{"compound": "B2NP", "space_group": "P-6m2", "method": "rev-vdW-DF2", "lattice constant a [Å]": 2.920, "lattice constant c [Å]": 7.127, "density [g/cm³]": 2.102, "mean distance to the nearest neighbour [Å]": 1.686}
{"compound": "VEr2C2", "space_group": "Pnma", "method": "PBE", "lattice constant a [Å]": 6.508, "lattice constant b [Å]": 5.031, "lattice constant c [Å]": 9.845}